r2SCAN on HSE06 geometries run on rutile (titanium dioxide), point defect Ni_Ti, charge -2, spin 1, about D2h symmetry, nucleus: Ni with 6 O at 2.04 to 2.05 Å, part of the defect and with the most spin (remark: not checked against measurements) finished: nuclear quadrupole coupling constant e²qQ/h of ⁶¹Ni = 2.37 MHz